PBEsol gives NiPtPdCu [F-43m] an electronic density of states near the Fermi level (within about 0.2 eV) of 1.188 states/eV per atom, a ⟨v_F⟩ of 2.124 10⁵ m/s, a DOS spin polarization near E_F of -53.80 % and a largest atomic spin magnetic moment of 0.812 Bohr magnetons.